According to r²SCAN+rVV10, tetragonal LaRhSi (#129) has a lowest plasma frequency ωp along any direction of 2.78 eV, a largest principal plasma frequency of 3.19 eV, a vF (rms) of 3.36 10⁵ m/s, a ρλ product of 22.0 10⁻¹⁶ Ω m², a (ρλ)_min (best transport axis) of 20.6 10⁻¹⁶ Ω m² and a ρ × λ (worst-case axis) of 22.8 10⁻¹⁶ Ω m².
According to DFT-PBE, chalcopyrite BeSiAs2 (I-42d) has a net spin moment of 0.00 μ_B/atom.
At the DFT-r2SCAN level, a (211)-oriented surface of cubic Zr3Pd4Cd (#229) shows a surface formation energy of 1.46 J m-2.
According to DFT-r2SCAN, NaZn2InSe4 (R-3m) has an E_form of -0.91 eV per atom.
At the DFT-r2SCAN level, Be2(SO4)F2 (C2) shows a clamped-ion dielectric permittivity ε(∞) of 2.24, a lowest optical phonon frequency ω_opt(Γ) of 101 cm⁻¹ and a wavenumber of the highest vibrational mode at the Brillouin zone center with TO–LO splitting of 1291 cm⁻¹.
According to DFT-PBE, cubic RhAl3 (#223) has a cell volume per atom of 14.8 Å^3/atom.
At the DFT-PBEsol level, NiV4S8 (C2/m) shows a cell volume per atom of 14.9 Å^3/atom.
According to r²SCAN+U+rVV10, Mn4NBr5 (C2/m) has a max. atomic moment of 4.30 Bohr magnetons, a volume magnetization μ0M of 0.00 T and a magnetic energy difference ΔE = E_other − EFM (lowest-energy other order) of -127 meV per magnetic atom.
At the r²SCANh level, hexagonal lithium zinc antimonide shows a cell volume per atom of 20.2 Å^3/atom.
At the r²SCAN+rVV10 level, tetragonal MnOF3 (#136) shows a cell volume per atom of 11.3 Å^3/atom.
At the DFT-r2SCAN level, cubic CrFeBe4 (#216) shows a bulk modulus B of 116 GPa.
At the DFT-r2SCAN level, hexagonal BaCo2Ga9 (#191) shows a G of 57 GPa and a Young's modulus of elasticity of 139 GPa.
At the DFT-r2SCAN level, orthorhombic TcF4 (technetium tetrafluoride) (#64) shows a computed band gap Eg of 1.66 eV.
According to r²SCAN+U, monoclinic CoFe2O2F4 (#14) has an E_form of -2.17 eV per atom.
At the DFT-r2SCAN level, rhombohedral HfTi2Ni9 (#166) shows a cell volume per atom of 11.8 Å^3/atom.
According to r²SCAN+D4, monoclinic As2O3 (diarsenic trioxide) (#5) has a ρ_calc of 3.92 g/cc. Experiment gives As2O3 (phase not stated) a density of 3.865 g/cm³ (289 K, specific gravity 60/60 F).
According to DFT-r2SCAN, In3AlSb4 (I-42m) has a ρ_calc of 5.31 g/cc and a decomposition energy ΔEd (compound minus competing phases) of 3 meV per atom.
At the DFT-r2SCAN level, tetragonal Rb3Cu4F12 (#107) shows an E_form of -2.16 eV per atom.
According to DFT-PBE, tetragonal CsBa2Cr2F11 (#139) has an E_form of -3.21 eV per atom.
According to DFT-HSE06, orthorhombic AuOBr (#67) has a computed band gap Eg of 1.38 eV.
According to DFT-r2SCAN, tetragonal NH4FeO2 (#122) has a cell volume per atom of 8.3 Å^3/atom.
At the DFT-HSE06 level, triclinic Ge3Sb2As2Te3 (#1) shows an Eg (HSE06) of 0.21 eV.
At the r²SCAN+rVV10 level, tetragonal Tl2MgSnTe4 (#121) shows a cell volume per atom of 32.6 Å^3/atom.
According to DFT-r2SCAN, tetragonal ZrMn4ZnGa2 (#141) has a ρ_calc of 7.11 g/cc, a cohesive energy of the solid of 3.41 eV per atom and a DOS at EF of 0.58 per eV per atom.